Simulation summary

single Mn adatom on clean InP(110) by r2SCAN+rVV10 (remark: the adatom is metastable, as it's lower once it enters or rearranges the surface) → shortest distance to an P atom at the most stable adsorption site 2.59 Å, adatom height at the lowest-energy site, relative to the outermost atom of the clean surface 0.27 Å, QTAIM (Bader) charge at the minimum-energy site 0.82 e, unsigned Hirshfeld spin moment of the adatom in its ground-state adsorption site 4.59 μ_B